DFT results

## KRbTeO3 (P-3, no. 147)
r²SCAN results
volume per atom: 21.3 Å^3/atom

## CrBa3N3 (P63/m, no. 176)
HSE results
calculated electronic band gap: 0.00 eV

## ordered MoTe0.5S1.5 (P3m1, no. 156)
r²SCAN+rVV10 results
m* of holes parallel to the (001) plane: 0.83 m₀
hole mass parallel to the c-axis: 13 m₀

## Mg5In2Sn (Immm)
r²SCAN results
PDOS(EF) of indium 5s orbitals per eV per atom of In: 0.10
PDOS(EF) of indium 5p orbitals per eV per atom of In: 0.41
PDOS(EF) of tin 5s orbitals per eV per atom of Sn: 0.043
PDOS(EF) of tin 5p orbitals per eV per atom of Sn: 0.54

## FeRh2Ge (P4/mmm, no. 123)
r²SCAN results
net magnetization: 0.00 μB per atom
expt.: FeRh2Ge (L21 type, tetragonally distorted, I4/mmm): saturation moment per atom 0.547 μB (77 K, in 3 kOe field, may be unsaturated)

## Ag2YAsSe4 (P2/m, no. 10)
r²SCAN results
mean atoms-in-molecules (AIM) charge on Ag: 0.42 e
mean atoms-in-molecules (AIM) charge on Y: 1.94 e
mean atoms-in-molecules (AIM) charge on As: 0.63 e
mean atoms-in-molecules (AIM) charge on Se: -0.85 e

## ZnAg7F12 (R-3, no. 148)
r²SCAN results
ΘCW: 154 K

## Pt2RhRu (Cm, no. 8)
r²SCAN results
Ru 4d PDOS per atom integrated over occupied states: 7.2
ruthenium 4d band centre (filled states only, Fermi level at zero): -3.00 eV
Rh 4d PDOS per atom integrated over occupied states: 8.2
rhodium 4d band centre (filled states only, Fermi level at zero): -3.05 eV
Pt 5d PDOS per atom integrated over occupied states: 8.8
platinum 5d band centre (filled states only, Fermi level at zero): -3.96 eV

## La6CoRh2Pt (R3)
r²SCAN results
total DOS at the Fermi energy calculated with SOC: 0.72 per eV per atom
cohesive energy with SOC: 4.89 eV/atom

## HfPbTl2S4 (C2/c, no. 15)
r²SCAN+rVV10 results
Tl 6s PDOS per atom integrated over occupied states: 1.9
normalized first moment of the occupied Tl 6s projected density of states about the VBM: -4.67 eV
Tl 6p PDOS per atom integrated over occupied states: 0.9
Pb 6s PDOS per atom integrated over occupied states: 1.9
normalized first moment of the occupied Pb 6s projected density of states about the VBM: -7.09 eV
Pb 6p PDOS per atom integrated over occupied states: 1.5

## Zr2C (R-3m, no. 166)
r²SCAN results
CIE 1976 lightness: 71
colour parameter a*: 1
b*: 10
CIELAB chroma: 10

## Co2RhIr2 (P-3m1), 193Ir Mössbauer spectrum
r²SCAN results
iridium isomer shift referenced to metallic iridium: 0.63 mm/s

## SrBaSeF2 (P4mm, no. 99)
r²SCAN+rVV10 results
mean atoms-in-molecules (AIM) charge on Ba: 1.56 e
mean atoms-in-molecules (AIM) charge on Sr: 1.63 e
mean atoms-in-molecules (AIM) charge on Se: -1.46 e
mean atoms-in-molecules (AIM) charge on F: -0.87 e

## Al4Ga3CuLa2 (P-4m2, no. 115)
r²SCAN results
real part of the dielectric function at 633 nm: -2.0
ε2 at 633 nm: 28

## K3Sr2SbO6 (C2/m)
r²SCAN results
E_above_hull: 0.0 meV/atom
cohesive energy (E_coh): 4.32 eV/atom
ρ_calc: 4.25 g/cm³
formation enthalpy with spin-orbit coupling: -2.170 eV/atom

## Ce3Pt3In2Sn (Amm2)
r²SCAN results
Sn 5p PDOS per atom integrated over occupied states: 2.7
tin 5p band centre (filled states only, Fermi level at zero): -2.75 eV